Computed values

Within DFT-r2SCAN, RhAl (CsCl prototype), Σ5 (310)[001] symmetric tilt GB, Cu on Rh site (substitutional at a Rh site 2.1 Å from the GB plane, one solute per 0.84 nm²) (remark: not checked against measurements) is found to have an E_seg relative to a substitutional site in bulk RhAl (negative if bound) of -0.35 eV.